With transition-state theory on HSE06-D3(BJ)//r²SCAN+rVV10, we obtain for the reaction SiH3CH3(g) → SiH2CH3* + H* (dissociative adsorption; SiH2CH3 goes to the Ge atom and H to the Si atom) at the two atoms of one dimer (bare Si and bare Ge) on clean (2×1)-reconstructed Si0.5Ge0.5(001) under −2.0% epitaxial strain, matched to Si (cell cross-section 2.36 nm² parallel to the surface) (remark: r2SCAN+rVV10 missed its lab check on barriers; one random arrangement of the alloy) a log10 of the reaction rate per free site in s⁻¹ from the gas at 1 Torr and 400 °C of 3.8, a log10 of the reaction rate per free site in s⁻¹ from the gas at 1 Torr and 600 °C of 3.5, a log10 of the reaction rate per free site in s⁻¹ from the gas at 1 Torr and 800 °C of 3.3, a log10 of the reaction rate per free site in s⁻¹ from the gas at 1 Torr and 1000 °C of 3.3, a log₁₀ of the first-order rate constant for reaction from the adsorbed state, in s⁻¹, at 400 °C of 9.1 and a log₁₀ of the first-order rate constant for reaction from the adsorbed state, in s⁻¹, at 600 °C of 10.0.

With DFT (r2SCAN), we obtain for Sc_{Hf}-Si_{Hf} in Hf1 O2 (No. 29) (charge -1, C1 symmetry, local vibrational mode: the highest of 2) (remark: the structure may be metastable in r2SCAN) a kinetic energy distribution (KED) fraction for the more strongly contributing of 2 O atoms located 1.67 Å from the defect Si of 0.41, a mode kinetic energy fraction on the defect Si of 0.31 and a proportion of the vibrational mode's kinetic energy carried by an O neighbour 1.67 Å away from the Si of the defect (lesser share of 2 such neighbours) of 0.14.

With RPBE//r²SCAN+rVV10, we obtain for the etch step (*Si)3SiCl + Br(g) → (*Si)2SiBrCl + *Si• (Br• breaking the Si-Si back bond) on Si(111) with every top Si atom bearing a single Cl (simulation cell with a 1.15 nm² cross-section parallel to the surface) (remark: r2SCAN+rVV10 missed its lab check on barriers; semilocal DFT tends to lower or remove radicals' barriers) an intrinsic activation energy (relative to the adsorbed reactant) of 1.48 eV and a reverse barrier of 0.16 eV.

Calculations on the band of the less bonded N-H stretch of hydrogen-bonded NH2 bonded to Hf and Si (one mode per cell) at the reacting site before the step N-HfCl3* + N2H4 → N-HfCl2(NHNH2)* + HCl (earlier: HfCl4 binds at N-H and loses Cl as HCl) on β-Si3N4(0001) with 6.0 NH2/nm² and 6.0 NH/nm² (cell covering 1.5 square nanometres) with r²SCAN+rVV10 (remark: such values missed their lab check in r2SCAN+rVV10; rough for a hydrogen-bonded group) yield a fundamental frequency in the Morse oscillator model of 3313 cm⁻¹.

With r²SCAN on r²SCAN+rVV10 geometries, we obtain for an N atom (bonded to 2 C, and to Ti of the surface) of intact adsorbed imidazole on hydroxylated anatase TiO2(001) at a terminal OH coverage of 4.7 nm⁻² (areal coverage of 0.78 per square nanometer) (remark: the real surface's full reconstruction is left out) a ground-state Bader charge of N of -1.33 e, a final-state Bader charge of N, including the core-hole charge of -1.19 e and an extra electrons in the adsorbate's Bader volumes with the core hole relative to the ground state (overestimate of charge transfer) of 0.17.

With optB88-vdW//rev-vdW-DF2, we obtain for the reaction cyclo[C(CH2)CHCCHCH]* → cyclo[C(CH2)CCCHCH]* + H* on Al-terminated D023-ZrAl3(110) (remark: not checked against measurements) a surface reaction energy ΔE, each adsorbate in its own cell of -0.17 eV.

With hybrid DFT (HSE06), we obtain for an As_{i} center in Bi1 Sb1 Te3 (No. 10) (alloy with an ordered atomic arrangement) (remark: an unsure finite-size correction; a lower state may be missing; spin-orbit coupling matters here, and is left out; this method missed its lab check) a (+3/-1) transition level above the valence band of 0.34 eV and a (+3/-1) transition level below the conduction band of 0.30 eV.

Calculations on an In atom (bonded to 5 O at 2.05 to 2.24 Å) in amorphous In-Ga-Zn oxide (In:Ga:Zn = 10:1:1) (defect-free, quenched sample 6) with r²SCAN with semicore states (remark: such values missed their lab check, which had only other elements; a learned potential made the glass) yield an indium-115 quadrupolar coupling C_Q of -145 MHz.